Simulation summary

| Crystal | Space group | Method | Formation energy [eV/atom] |
|---|---|---|---|
| N2TaY | P63/mmc | DFT-PBEsol | -1.6 |
| MgPtCuIn | F-43m | r2SCAN+SOC | -0.4 |